{"compound": "Al2SbAs", "space_group": "P-4m2", "method": "r2SCAN+rVV10 and r2SCAN", "maximum longitudinal piezoelectric stress coefficient [C m⁻²]": 0.10, "effective d33 along the optimum direction [pC/N]": 1.0, "max. shear d coefficient [pC/N]": 1.8, "magnitude of the piezoelectric charge constant under hydrostatic pressure [pC/N]": 0.0, "highest longitudinal piezoelectric coefficient g [mV m/N]": 10.4, "largest squared thickness coupling factor [%]": 0.1}
{"compound": "In2Te3", "space_group": "Imm2", "method": "r2SCAN+rVV10 and r2SCAN", "maximum longitudinal piezoelectric stress coefficient [C m⁻²]": 0.30, "effective d33 along the optimum direction [pC/N]": 7.0, "max. shear d coefficient [pC/N]": 13.0, "magnitude of the piezoelectric charge constant under hydrostatic pressure [pC/N]": 4.7, "highest longitudinal piezoelectric coefficient g [mV m/N]": 67.0, "largest squared thickness coupling factor [%]": 1.7}